Simulation summary

compound  space group  case  method  remark  result
iron cobalt germanide (FeCo4Ge)  No. 12  -  PBEsol  -  lattice constant a 7.834 Å; lattice constant b 3.473 Å; lattice constant c 5.034 Å; density 9.275 g/cm³; mean distance to the nearest neighbour 2.451 Å; β of the conventional cell 107.8 °
Co2PdNi2 intermetallic  No. 166  (10-11) slab, 8.8 Å film  TM  -  magnetic moment 1.1 μB/atom
molybdenum chromium ruthenium nitride (Mo2CrRuN4)  No. 164  (10-10) slab, 4.9 Å film  MACE-MPA-0 (machine-learned potential)  -  surface energy 1.2 J/m2
C40 VSi2  -  (11-20) slab, 9.8 Å film  PBEsol  -  density of states within about 0.2 eV of the Fermi level 0.715 states/eV per atom
Ag4Cu intermetallic  No. 87  (1 0 1) slab, 10.0 Å film  HSE06  -  work function 3.9 eV
LaIrIn2 intermetallic  No. 63  (0 1 0) slab, 5.1 Å film  HSE06  -  work function 2.9 eV
Pr2O2Te  No. 139  (1 0 1) slab, 3.8 Å film  r²SCAN  -  largest spin moment on one atom 1.863 μB
VGeSb  No. 129  (1 0 0) slab, 5.4 Å film  LDA  doubtful: the run may have ended in a false, metastable or unconverged electronic or spin state  density of states within about 0.2 eV of the Fermi level 1.345 states/eV per atom; largest spin moment on one atom 0.000 μB
ordered Mg0.25Hg0.25Zn0.5Te  No. 156  neutral V_Te center (next to 3 Hg and 1 Zn), 32-atom cell  DD-PBE0  -  calculated widest gap near the Fermi level 0.774 eV; calculated gap between filled and empty levels 0.774 eV
hafnium tantalum carbide (HfTaC2)  No. 129  (1 0 0) slab, 4.8 Å film  HSE06  -  calculated band gap 0.0 eV
ordered Hf0.5Zr0.5As0.5P0.5  No. 164  -  r²SCAN  -  density of states within about 0.2 eV of the Fermi level 0.256 states/eV per atom
RhCo2Pt intermetallic  No. 119  (1 0 0) slab, 3.7 Å film  PBEsol  -  density of states within about 0.2 eV of the Fermi level 1.433 states/eV per atom; spin polarisation near the Fermi level -59.62 %; largest spin moment on one atom 2.023 μB
MnFe5Co2  Cmm2  -  MACE-MPA-0 (machine-learned potential)  -  volume 12 Å³/atom
LaRh3  C2/m  Pt substituting for Rh (site 3 of 3), 1 in 27  HSE12s  -  density of states within about 0.4 eV of the Fermi level 0.640 states/eV per atom
Sr2AuIn3 intermetallic  No. 8  neutral V_Au center, 24-atom cell  PBEsol  -  density of states within about 0.4 eV of the Fermi level 0.487 states/eV per atom
niobium tungsten chromium nitride (Nb4WCr3N4)  No. 99  neutral V_Nb center (site 2 of 4), 48-atom cell  r²SCAN  -  mean outward shift of the defect site's first shell of neighbours 0.058 Å; largest shift of a host atom 0.095 Å